{"formula": "Zr", "sg": "P63/mmc", "case": "F_i center, in 1 bar HF + 1 bar H2, provided no compound precipitates", "xc": "PBEsol on rescaled r²SCAN geometries", "remark": "not checked against measurements; beyond the dilute limit, so only a formal value", "log10 of the equilibrium concentration of dissolved F in atoms per host atom at 100 °C": 9.2, "log10 of the equilibrium concentration of dissolved F in atoms per host atom at 400 °C": 3.1, "log10 of the equilibrium concentration of dissolved F in atoms per host atom at 800 °C": 0.4}
{"formula": "HfC", "sg": "Fm-3m", "case": "interstitial F, F takes a site of C and pushes that atom out, under 1 bar each of HF and H2, if no compound forms", "xc": "DFT (r2SCAN)", "remark": "not checked against measurements", "log10 of the equilibrium concentration of dissolved F in atoms per host atom at 100 °C": -42.7, "log10 of the equilibrium concentration of dissolved F in atoms per host atom at 400 °C": -25.2, "log10 of the equilibrium concentration of dissolved F in atoms per host atom at 800 °C": -17.0}
{"formula": "NbN", "sg": "P-6m2", "case": "F_i center, in 1 bar HF + 1 bar H2, provided no compound precipitates", "xc": "r²SCAN+rVV10 on rescaled r²SCAN geometries", "remark": "not checked against measurements", "log10 of the equilibrium concentration of dissolved F in atoms per host atom at 100 °C": -47.9, "log10 of the equilibrium concentration of dissolved F in atoms per host atom at 400 °C": -29.0, "log10 of the equilibrium concentration of dissolved F in atoms per host atom at 800 °C": -20.2}
{"formula": "Nb4N3", "sg": "I4/mmm", "case": "F_i center, F_N plus the kicked-out N atom, p_F2 = 1 bar, competing compounds not considered", "xc": "r²SCAN+rVV10 on rescaled r²SCAN geometries", "remark": "not checked against measurements; the lowest interstitial has a host atom off its site, which may take a high barrier to reach; beyond the dilute limit, so only a formal value", "log10 of the equilibrium concentration of dissolved F in atoms per host atom at 100 °C": 12.0, "log10 of the equilibrium concentration of dissolved F in atoms per host atom at 400 °C": 5.0, "log10 of the equilibrium concentration of dissolved F in atoms per host atom at 800 °C": 1.8}
{"formula": "ZrC", "sg": "Fm-3m", "case": "F_i center, kick-out configuration with F on the C site, in equilibrium with 1 bar HF and 1 bar H2, provided no compound precipitates", "xc": "r²SCAN+rVV10 on rescaled r²SCAN geometries", "remark": "not checked against measurements", "log10 of the equilibrium concentration of dissolved F in atoms per host atom at 100 °C": -28.2, "log10 of the equilibrium concentration of dissolved F in atoms per host atom at 400 °C": -17.1, "log10 of the equilibrium concentration of dissolved F in atoms per host atom at 800 °C": -11.9}
{"formula": "VSi2", "sg": "P6222", "case": "F_i center, in 1 bar HF + 1 bar H2, provided no compound precipitates", "xc": "RPBE on rescaled r²SCAN geometries", "remark": "not checked against measurements", "log10 of the equilibrium concentration of dissolved F in atoms per host atom at 100 °C": -64.3, "log10 of the equilibrium concentration of dissolved F in atoms per host atom at 400 °C": -37.7, "log10 of the equilibrium concentration of dissolved F in atoms per host atom at 800 °C": -25.4}